Simulation summary

| formula | case | functional | remark | result |
|---|---|---|---|---|
| I in place of one Al atom 4.2 Å below the Al/Ru-terminated RuAl(110) surface | - | rev-vdW-DF2 | this method missed its lab check on pure metals | I_Al defect formation energy with chemical potentials fixed by gas-phase HI minus ½ H2 for I and the elemental solid for Al 3.05 eV |
| single Zn-for-Si substitution in the top atomic plane of the Si/Ti-terminated C54-TiSi2(131) slab | axes chosen so that a < b < c | BEEF-vdW on rescaled rev-vdW-DF2 geometries | the same calculation in rev-vdW-DF2 missed its lab check on pure metals | formation energy of substitutional Zn on the Si site (referenced to the elemental solids) 0.49 eV; energy of segregation from the corresponding site 4.6 Å deep to this site (negative if favorable) -0.65 eV |
| Ag_Si defect 2.3 Å beneath the Mo/Si-terminated tetragonal MoSi2(110) surface | - | r²SCAN+rVV10 on rescaled rev-vdW-DF2 geometries | the same calculation in rev-vdW-DF2 missed its lab check on pure metals | formation energy of substitutional Ag on the Si site (referenced to the elemental solids) 3.39 eV |
| Pd in place of one Mo atom 4.6 Å below the Mo(100) surface | - | RPBE on rescaled rev-vdW-DF2 geometries | the same calculation in rev-vdW-DF2 missed its lab check on pure metals | formation energy of substitutional Pd on the Mo site (referenced to the elemental solids) 0.84 eV |